Q: What does rev-vdW-DF2 give for the band of the Si-O stretch of OH bonded to Si (2 modes per cell) at the reacting site before the step O-H* + HfCl4 → O-HfCl3* + HCl on α-quartz SiO2(0001) with 9.7 geminal silanols per nm² (1.4 nm² cell)?
A: The mean bond distance of the stretching bonds is 1.631 Å.